At the ωB97M-V/SMD//B3LYP-D4 with 12 explicit outer waters level, the aqueous equilibrium [In(H2O)6]³⁺ + C6H5O7³⁻ ⇌ [In(C6H5O7)(H2O)4] + 2 H2O (ligand, in any protonation state: citrate) (remark: this method missed its lab check; the method's mean absolute error on like measurements is 1.8 log units) shows a log10 of the association constant at 25 °C of 13.1 and a ΔG°_rxn(25 °C) of -74.8 kJ mol⁻¹.
At the r2SCAN-D4//ωB97X-D3(BJ) level, the gas-phase reaction HfCpCl3 + Si(NH2)4 → Hf(NH2)CpCl2 + SiCl(NH2)3 (second reactant: a molecular model of an amino group; surface modeled: silicon nitride) (remark: not checked against measurements; the saddle lies below the separated products; another of the model's groups binds in the highest saddle, which may lie too low) shows an activation enthalpy at 298 K relative to the separated reactants on the singlet surface of -15.1 kJ mol⁻¹.
According to DFT-r2SCAN, the CsCl-type NiAl (1 1 0) planar fault (initial APB vector 1/2[1 -1 1], final vector ≈ [0.7 -0.7 0.5]) (remark: not checked against measurements; it slid to another displacement vector as it relaxed) has an antiphase boundary energy of 0.548 J/m^2.
According to r2SCAN+rVV10, the etch step (*Ge)2(*SiF)GeF + HF(g) → (*Ge)2GeF2 + *SiHF (HF breaking the Ge-Si dimer bond) on 2×1-reconstructed Si0.5Ge0.5(100) surface, one F per dimer atom (1.22 nm² cell) (remark: one random arrangement of the alloy) has a zero-point correction to the activation barrier from the adsorbed state of -0.08 eV, a zero-point energy correction to the transition-state energy, relative to the separated reactants of 0.00 eV, a ΔZPE_ads (before reaction) of 0.08 eV and a zero-point energy correction to the reaction energy, from separated reactants to product of 0.02 eV.
According to ωB97X-D3(BJ), gaseous ZrHCl⁻ (doublet, anion of: chlorohydridozirconium) has a zero-point energy of 0.118 eV.
According to PBEsol + Landauer transport, the fcc Cu Σ9 (114)[1-10] symmetrical tilt grain boundary containing Co (substituting for Cu, 3.69 solute atoms per nm²) (remark: the same calculation in r2SCAN missed its lab check on pure metals' clean boundaries; a lower structure may exist; the solute hardly binds there; the solute's site lies off the boundary plane; the functionals differ widely on the added resistance; what a magnetic solute adds depends strongly on the functional; may not be converged) has a spin-up specific resistance of 0.278 fΩ m² and a RA_↓ of 1.07 fΩ m².
At the rev-vdW-DF2 level, SiH2F2 surface species on a TaSi2(10-12) slab with silicon termination (remark: this method missed its lab check) shows a ΔE_ads (negative for stable adsorption) of -0.81 eV and a formation energy referenced to gas-phase HF, SiH4 and H2 of -3.28 eV.
According to RPBE ΔSCF on r2SCAN+rVV10 geometries, an O atom (bonded to C and Al, and to Ir of the surface) of intact adsorbed AlMe2(OiPr) on clean (111) surface of iridium (coverage 0.98 per nm²) (remark: its lab check passed, but had no case like this; partly dissociated, with a bond stretched by over 18%) has an O 1s binding energy (referenced to the Fermi level, calibrated to one measured line) of 531.05 eV.
At the DFT-r2SCAN level, diffusion of interstitial hydrogen in Mo3Al (space group Pm-3n) (at the highest saddle for diffusion in three dimensions, H next to 1 Al and 3 Mo) shows a shortest H-Al interatomic distance of 1.74 angstrom, a shortest H-Mo interatomic distance of 1.75 angstrom, a d(H–nearest ideal Al site) of 1.62 angstrom and a site-to-site distance d for the H jump of 1.22 angstrom.
According to r2SCAN+rVV10, hydroxylated β-Ga2O3(010), with 5.8 terminal OH and 5.8 bridging OH per nm², after replacing 8.7 OH per nm² by Cl (1.37 nm² cell) (remark: a rebuilt layer, which a real surface needn't reach) has a ΔV_vac relative to the unmodified surface, referenced to the bulk-like potential in the slab interior of 1.68 eV.
At the RPBE on r2SCAN geometries level, tungsten in an interstitial position in Ti3SiC2 (space group P6_3/mmc) (remark: not checked against measurements) shows a W defect formation energy (reference: elemental bulk W) of 2.65 eV.
At the HISS level, near-interface H interstitial in SiO2/Si(111) (2.5 Å into the Si from interface 2, bonded to 2 Si at charge +1, bonded to 1 Si at charge -1) (remark: one site in one model; the same calculation in HSE06 missed its lab check) shows a Hubbard U of the defect level, U_eff, with q = 0 as the middle charge state of -0.26 eV.